Simulation summary

Within rev-vdW-DF2, the dissociation step *CH3C(CH2)(CH3)N → *CH3C(CH3)N + *CH2 on the (110) facet of Mo (remark: this method missed its lab check) is found to have an ETS − EIS, with the adsorbed reactant as initial state of 0.54 eV.

the elementary step SiI3N(C(CH3)(NCH3))(CH3)* → I* + SiI2N(C(CH3)(NCH3))(CH3)* over Si-terminated RhSi(011) (structure type MnP, b < a < c setting) was studied in harmonic transition-state theory on rev-vdW-DF2 (remark: this method missed its lab check on barriers; a lower, chelated state may have been missed), where its log10 of the forward rate constant in s⁻¹ at 200 °C equals 12.3, its log10 of the forward rate constant in s⁻¹ at 300 °C equals 12.3 and its log10 of the forward rate constant in s⁻¹ at 400 °C equals 12.3.

Within r2SCAN+rVV10, HCOOH on Ru(0001) with one hcp-hollow O per four surface Ru atoms in a (2×2) arrangement (coverage 0.99 per nm², intact) is found to have a Bader net charge on the adsorbed molecule or its fragments of 0.02 e and an adsorption-induced work function change of -0.61 eV.

Within CCSD(T) with measured sublimation enthalpies and rev-vdW-DF2's formation energy of the solid, the reaction 2 Ni(tmeda)Cl2(g) + 4/3 SiH2I2(g) → Ni2Si(s) + 2 tmeda(g) + 1/3 SiCl4(g) + 4/3 I2(g) + 8/3 HCl(g) (tmeda: tetramethylethylenediamine) is found to have a ΔrH(298 K) of 2.00 eV.

Within r2SCAN-D4//ωB97X-D3(BJ), gaseous [GaF3]2 (name: gallium trifluoride dimer) (remark: this method's mean absolute error is over its lab check's limit) is found to have a vertical ionization energy of 13.13 eV.

the gas-phase reaction PI3 + NH3 → PI2(NH2) + HI was studied in PBE0-D3(BJ), where its modulus of the imaginary harmonic frequency of the transition structure equals 396 1/cm, its breaking N-H bond length in the transition state equals 1.263 angstrom, its breaking P-I bond length in the transition state equals 3.884 angstrom, its r‡(I···H), forming equals 1.912 angstrom and its r‡(P···N), forming equals 1.780 angstrom.

Within HSE06 on r2SCAN geometries, an O atom (bonded to 3 In; 3.87 Å from the defect) at interstitial H (charge +1; as a hydroxyl; nearest metals In at 2.9 Å, In at 2.9 Å, In at 2.9 Å, In at 3.1 Å and In at 3.1 Å) in am-In2O3 (remark: such values missed their lab check; a learned potential made the glass; the sign means little, as η is near 1) is found to have a ¹⁷O quadrupole coupling C_Q (eQV_zz/h) of -4.90 MHz.

Rh(CH2CHCH)(CO)2 adsorbed on the Rh(111) surface precovered with 9.9 × 10^14 O atoms/cm² (1.01 nm² cell) was studied in rev-vdW-DF2 (remark: the layer rearranges into a higher form than its reference, and a lower one may exist; the search may have missed a lower arrangement of the layer), where its net adsorbate charge (Bader partitioning of the electron density) equals 0.18 e, its work function change upon adsorption, ΔΦ equals -1.10 eV and its highest-frequency harmonic mode of the adsorbate equals 3119 1/cm.

The 84 O atoms in amorphous In-Ga-Zn oxide (In:Ga:Zn = 1:3:6) (defect-free, quenched sample 1) was studied in HSE06 on r2SCAN geometries (remark: such values missed their lab check; a learned potential made the glass), where its absolute oxygen-17 quadrupolar coupling C_Q averaged over all oxygen atoms equals 3.77 MHz, its average magnitude of C_Q(¹⁷O) for the 34 O atoms bonded to 3 metals equals 5.04 MHz and its average magnitude of C_Q(¹⁷O) for the 49 O atoms bonded to 4 metals equals 2.85 MHz.

wurtzite AlN with La on 16.7% of the cation sites ((0001) film at +1% biaxial strain, one quasi-random Al40La8N48 cell) was studied in DFT-r2SCAN (remark: not checked against measurements), where its clamped static relative permittivity perpendicular to the c axis equals 11.44 and its low-frequency dielectric constant for E ∥ c, clamped cell equals 13.32.

Within ωB97M-V//ωB97X-D3(BJ), the reactant-side complex (gas-phase addition, MoO2Cl2 + HCHO → Mo(HCOO)(OH)Cl2) (singlet) (remark: not checked against measurements) is found to have a H(298 K) − ΣH(free reactants, 298 K) of -33.3 kJ mol⁻¹.

Sr-site-substituted SrTiO3 in the perovskite structure (4 Ca per 8 f.u.) (one quasi-random cell, (001) film at +3% biaxial strain, space group Pm, pseudocubic axes a ≤ b, single domain at 0 K and fixed strain) was studied in DFT (LDA) (remark: the same calculation in r2SCAN+rVV10 missed its lab check; the perovskite cell's tilts and polarity may come from its cation order; for one orientation of the dopants; the cell is polar, so this may be a frozen ferroelectric's response; omits the quantum motion that keeps real SrTiO3 non-polar), where its minimum principal static relative permittivity equals 26.6, its middle principal value of the diagonalised static permittivity tensor equals 45.7 and its maximum static dielectric eigenvalue ε_max equals 62.7.

the polar Pca2₁ phase of HfO2 with 6.25 cat.% Y and 6.25 cat.% Nb ((001) film at +2% biaxial strain, one quasi-random Hf28Y2Nb2O64 cell, single domain, axis 1 the long one and 3 along the polarization as counted from fluorite) was studied in DFT (LDA) (remark: not checked against measurements), where its piezoelectric stress constant e33 equals -2.11 C/m², its piezoelectric stress constant e31 equals -2.43 C/m², its piezoelectric stress constant e32 equals -1.69 C/m², its piezoelectric stress constant e15 equals -0.46 C/m² and its piezoelectric stress constant e24 equals 0.58 C/m².

[Pb(C3H4N2)(H2O)4]²⁺ dissolved in water (roughly square pyramidal, singlet, ligand bound by 1 ring N, protonated at ring N; ligand, in any protonation state: pyrazole) was studied in ωB97M-V/SMD//B3LYP-D4 with no outer waters, where its orbital energy of the HOMO equals -9.868 eV, its lowest virtual orbital energy εL (possibly a diffuse state) equals 0.399 eV, its solvation energy ΔE_solv in implicit solvent equals -882.8 kJ mol⁻¹ and its dipole moment relative to the centre of mass equals 10.93 D.

The band of the Sb-H stretch of SbH2 bonded to Si (2 modes per cell) at the reacting site after the step SbH3(g) → SbH2* + H* (at two bonded surface atoms (bare Si and bare Si)) on otherwise H-covered Si(110) (1.3 nm² cell) was studied in DFT-PBEsol (remark: not checked against measurements; the product may have lower forms; rough, from few k-points), where its IR band intensity per simulation cell (sum over both field directions parallel to the surface) equals 440 km/mol.

The reaction [C5H9O2]* + Mo(CO)6 → [C5H9O2]Mo(CO)5* + CO at a full inhibitor layer of pivalic acid (bound by tBuCOOH + OH* → C5H9O2* + H2O; 3.6 per nm²) on amorphous Al2O3 with 7.2 OH per nm² (1.11 nm² cell, gas at 10 Pa) was studied in transition-state theory on rev-vdW-DF2//r2SCAN+rVV10 (remark: not checked against measurements; one patch of a glass that a learned potential made; the slab has a lower form; with estimated vibrations), where its log10 of the net rate per site in s⁻¹ at 150 °C, ignoring competing reactions equals -20.3, its log10 of the net rate per site in s⁻¹ at 250 °C, ignoring competing reactions equals -16.5 and its log10 of the net rate per site in s⁻¹ at 350 °C, ignoring competing reactions equals -13.9.

a bilayer of α-In2Se3 (fourfold side up) on α-In2Se3 (fourfold side down) in AbBcA BaCcB stacking (at -2% biaxial strain, sites lettered from the bottom, anions in capitals) was studied in optB86b-vdW (remark: not checked against measurements; a layer's own planes slip at some shifts, so it may keep its form only by symmetry), where its E_VBM − E_vac (top side) equals -5.047 eV and its CBM energy referenced to the top-surface vacuum level equals -4.491 eV.

the gas-phase reaction BMe3 + H2S → BMe2(SH) + CH4 was studied in ωB97M-V//PBE0-D3(BJ) (remark: not checked against measurements), where its heat of reaction at 298 K (ΔH, negative if exothermic) equals -80.4 kJ mol⁻¹, its Gibbs free energy change of the reaction at 298 K and 1 bar equals -76 kJ mol⁻¹, its Gibbs free energy change of the reaction at 500 K and 1 bar equals -73 kJ mol⁻¹ and its Gibbs free energy change of the reaction at 700 K and 1 bar equals -71 kJ mol⁻¹.

V_O in a-In-Ga-Zn-O (In:Ga:Zn = 2:1:1) (171-atom sample no. 1) was studied in DD-PBE0 (remark: a learned potential made the glass; not checked against measurements; corrected for the glass's own relaxation), where its percolation barrier for migration, referenced to the deepest site, charge +2 equals 1.55 eV.

Within DFT-r2SCAN, a Si dangling bond (backed by two O and one Ge) with added Cl near the interface of SiO2 on Ge(001) (1.1 Å into the amorphous SiO2 from interface 2) (remark: one site in one model; a nearby site is lower; a lower state of another sort isn't counted; the site was built around H, so may be tight; a lower structure may be missing; not checked against measurements) is found to have a binding energy with respect to atomic Cl (positive = exothermic binding), q = 0 → 0 of 4.44 eV.

Within B3LYP-D4/C-PCM, the second intermediate in the aqueous cleavage of the Sn-O bond of Sn(OH)3-OGa(OH)2(H2O) (a cluster model of an oxide of In, Ga, Zn or Sn, such as IGZO or ITO) by oxalic acid (3 further explicit waters, etchant at 1 mol/L, a path on which the metal first binds the new group; at this point: with the bond whole and a new group other than water on the metal) is found to have a length of the Sn–O bond to the leaving group of 2.116 angstrom.

a-InGaZnO (In:Ga:Zn = 5:1:6) with one O atom replaced by N (at an O site originally bonded to Ga at 1.84 Å, In at 2.06 Å, In at 2.16 Å, Fermi level at the conduction band minimum, against ½N2 and ½O2) was studied in DFT-HSE06 (remark: a learned potential made the glass; not checked against measurements, and a related check on crystals missed; a single hole may be bound too weakly; one site in one model), where its formation energy in charge state 0 equals 4.64 eV.

Within RPBE, V_Hf-V_Si divacancy in HfSi2 (space group Cmcm) (remark: the same calculation in r2SCAN missed its lab check on diffusion in compounds) is found to have an effective E_f of the defect in stoichiometric material at 300 °C of 1.46 eV.

a vertical stack of monolayer WS2 (top) and polar monolayer CuGaP2Se6 (bottom) (2×2 on 1×1 cells, the polar layer strained to fit, the polar layer's dipole away from WS2, which lies on its side without the Cu) was studied in rev-vdW-DF2 with spin-orbit coupling (remark: not checked against measurements), where its valence band discontinuity (Ev of WS2 minus Ev of the polar layer) equals 0.092 eV, its WS2 VBM vs. vacuum below the polar layer equals -5.386 eV, its CBO (WS2 CBM minus polar-layer CBM) equals 0.885 eV and its conduction-band minimum (CBM) energy of WS2, with the vacuum level below the polar layer set to zero equals -3.772 eV.